Simulation summary

Calculations on As₃PSe₂Y₆(001) surface (space group C2/m) (terminated by As over Y and Se) with DFT-r2SCAN yield a workfunction of 4.60 eV.